First-principles data

[revPBE+D3] zirconium trichloride (P63/mcm, #193): net magnetic moment = 0.00 μB per atom
[DFT (r2SCAN)] Sr8MgAl2 (Immm, #71): net magnetic moment = 0.00 μB per atom
[DFT (r2SCAN)] MgZr2C (R3m, #160): net magnetic moment = 0.00 μB per atom
[r²SCAN+rVV10] Rb3Y3USe8 (R-3m, #166): net magnetic moment = 0.13 μB per atom
[r²SCAN+rVV10] Cs2RbO (C2/m, #12): net magnetic moment = 0.00 μB per atom
[r²SCAN+rVV10] Cs6Br5 (C2/m, #12): net magnetic moment = 0.00 μB per atom
[r²SCAN+rVV10] BaZn (P63/mmc, #194): net magnetic moment = 0.01 μB per atom
[rVV10] CsCl-type TiCo: net magnetic moment = 0.43 μB per atom
[B3LYP] B1 niobium(IV) carbide: net magnetic moment = 0.00 μB per atom
[DFT (r2SCAN)] K2HgPu3O12 (P-1, #2): net magnetic moment = 0.11 μB per atom
[r²SCAN+rVV10] BaN (P-1, #2): net magnetic moment = 0.00 μB per atom
[DFT (r2SCAN)] Y8CuGa2 (C2/m, #12): net magnetic moment = 0.00 μB per atom